Calculated properties

Crystal  Space group  Case  Functional  Remark  Result
monoclinic indium gallium zinc oxide (InGaZnO$_4$)  P2/m  N-for-O substitution complexed with a Si-for-Ga substitution, Ga and Zn ordered in rows, charge +1, spin 1/2, on the O site with 2 Ga and 2 Zn at a mean 2.03 Å, about C1 symmetry, nucleus: O with 1 Ga at 1.85 Å and 2 Zn at 1.95 to 1.96 Å, 2.67 Å from the atom with the most spin  HSE06  -  Fermi contact hyperfine coupling a$_{iso}$ of ¹⁷O -30.6 MHz; anisotropic ¹⁷O hyperfine coupling constant b (A∥ = a + 2b) -10.8 MHz; ¹⁷O NQCC 3.40 MHz; nuclear quadrupole coupling asymmetry η 0.87; local spin population from Voronoi analysis 0.062 electrons; local s-channel spin population (PAW-sphere projection) 0.004 electrons
amorphous SiO$_2$ surface with F at an areal density of 4.1 atoms/nm²  -  C atom (in C3H6O; bonded to 3 H and C; C-C 1.52 Å) of reacted acetone (inserted into a surface Si-O bond), areal coverage of 0.69 per square nanometer  r2SCAN+rVV10  one small patch, and a learned potential made the glass; the surface is metastable, as it has a lower form; other products may be lower  interatomic distance between bonded C and H atoms 1.09 Å; height h above the top non-H atom of the adsorbate-free slab -0.3 Å